crystal & symmetry & functional & remark & kinetic barrier to dissociation of surface-bound H2 with the r2SCAN meta-GGA [eV] & r2SCAN TS energy for H2 dissociation relative to the gas-phase molecule and clean surface [eV] \\
\hline
Ga2FeZr6(11-20) surface & #189 & r²SCAN & on the first side of (11−20), next to Zr & 0.07 & -0.34 \\